DFT results

| compound | symmetry | system | theory | remark | result |
|---|---|---|---|---|---|
| LaAu2O4 | I41/a | - | DFT (PBEsol) | - | volume 13.8 Å³ per atom |
| Li3AgSc8Ni4 | I4/mmm, tetragonal | - | PET-OMat-S (machine-learned potential) | - | bulk modulus 60 GPa |
| CH3Cl3Sn | Pnma, orthorhombic | under 1 GPa pressure | rVV10 | doubtful | hole mass (harmonic mean over directions) 1.280 m_e |
| Pt7Ni3 | C2/m, monoclinic | non-spin-polarized | r2SCAN meta-GGA | - | density of states within about 0.4 eV of the Fermi level 1.668 states/eV per atom; energy relative to the ferromagnetic start 158.4 meV per Ni atom |
| CH7F5N6O2S | P-1, triclinic | - | rVV10 | - | lowest optical phonon at the zone centre (negative if imaginary) 42.44 cm⁻¹ |
| Mn4SnSe8 | R-3m, rhombohedral | non-spin-polarized | r2SCAN meta-GGA | - | lattice constant a 6.815 Å; lattice constant c 21.04 Å; density 5.712 g/cm³; mean distance to the nearest neighbour 2.450 Å |
| ScAgSe2 | P-42_1m, tetragonal | - | SevenNet-0 (machine-learned potential) | - | formation energy -1.08 eV per atom |
| AuSi4Sb2 | C2/m, monoclinic | -2% equibiaxial strain in (001) | DFT (PBEsol) | - | volume 20.7 Å³ per atom |
| He | Fm-3m | at 4 GPa | r2SCAN+D3(BJ) | - | mean electron effective mass 0.85 electron masses |
| Sn2CuTe2F2 | P-4m2 | - | DFT-LDA | doubtful: it includes the strain energy of another functional's geometry | formation energy -0.96 eV per atom |
| BeZnGe2N4 | Ama2, orthorhombic | - | HSE06 hybrid DFT | - | density 5.563 g/cm³; mean distance to the nearest neighbour 1.849 Å; lattice constant a 6.170 Å; lattice constant b 6.179 Å; lattice constant c 8.633 Å |
| Co2Cu2GaSb | P-6m2 | - | MACE-MPA-0 (machine-learned potential) | - | volume 13.4 Å³ per atom |
| NbMo2Te6 | P-6m2, hexagonal | - | HSE06 hybrid DFT | doubtful: it includes the strain energy of another functional's geometry | formation energy -0.39 eV per atom |
| Fe5Pt4Ni | Pmmm, orthorhombic | +1.2% equibiaxial strain in (001) | EAM (force field) | - | volume 12.6 Å³ per atom |
| VTe2 (vanadium(IV) telluride) | P-3m1, trigonal | - | v2-sregTM | - | net magnetic moment 0.40 μB per atom |
| AlIrLi2 | I4/mmm, tetragonal | - | DFT-LDA | doubtful | density of states within about 0.2 eV of the Fermi level 0.418 states/eV per atom; mean Fermi velocity 6.292 10⁵ m/s |
| TaTiCo6 | I4mm, tetragonal | - | DFT (PBEsol) | - | net magnetic moment 0.43 μB per atom |
| CuZn5 | Cmmm, orthorhombic | in the AgZn5 lattice | SCAN+rVV10 | - | density of states within about 0.2 eV of the Fermi level 0.304 states/eV per atom |
| InPS2Se2 | P1, triclinic | - | r2SCAN meta-GGA | - | bulk modulus 20 GPa |
| RuPd2Pt6 | Immm | - | PBEsol+DMFT | - | calculated band gap 0.00 eV |
| ordered Ag2CdSn0.5Ge0.5S4 | Pm, monoclinic | under 1.5 GPa pressure | r2SCAN0 | - | calculated smallest direct gap 2.553 eV |
| CaMgSb | I4/mmm | -2% uniaxial strain along [001] | DFT (PBEsol) | - | volume 25.7 Å³ per atom |
| Sc3RhCo2 | I4/mmm, tetragonal | under 3 GPa pressure | DFT (PBEsol) | - | volume 14.8 Å³ per atom |
| BeAs2 | C2/c, monoclinic | under 16 GPa pressure | DFT (PBEsol) | - | volume 16.1 Å³ per atom |
| thortveitite-type lutetium disilicate | - | - | DFT (PBEsol) | - | formation energy -3.30 eV per atom |
| Mg2NiLi | Fm-3m | - | MACE-MPA-0 (machine-learned potential) | - | bulk modulus 50 GPa |
| K5PtCuO2 | P4/mmm | on the lattice of K5PtAuO2 | DFT (PBEsol) | - | shear modulus (Hill average) 12.59 GPa; Young's modulus (Hill average) 32.14 GPa; elastic constant C11 48.75 GPa; elastic constant C12 5.71 GPa; elastic constant C13 8.99 GPa; elastic constant C33 76.27 GPa |
| Zr3Sn | P63/mmc | - | MACE-MPA-0 (machine-learned potential) | doubtful: the cell is unstable against strain in DFT | bulk modulus 114 GPa |
| Pb3Hg2Te5 | R-3m, rhombohedral | - | AM05 | - | density of states within about 0.2 eV of the Fermi level 0.253 states/eV per atom |
| C2H4N2O2 | P2_1/c, monoclinic | - | GW (G0W0 from HSE06) | - | calculated smallest direct gap 6.734 eV |
| ZrPtGe | Pnma, orthorhombic | -0.5% equibiaxial strain in (001) | r2SCAN meta-GGA | - | density of states within about 0.4 eV of the Fermi level 0.241 states/eV per atom; energy relative to the unstrained cell 0.928 meV/atom; mean in-plane stress, positive in tension -1.586 GPa |
| Ni5Sn | R32, rhombohedral | magnetic ordering: ferromagnetic | HSE06 hybrid DFT | - | calculated band gap 0.00 eV |